zirconium titanium molybdenum nitride (Zr₂Ti₂Mo₃N₇) (R3m) | HSE06 hybrid DFT | electronic DOS in a window of about ±0.4 eV centered on the Fermi energy 0.400 states/eV per atom
iron antimonide (Fe₂Sb₃) (R-3c), -0.75% biaxial strain in the (0001) plane | rVV10 | magnetic moment 0.25 Bohr magnetons per atom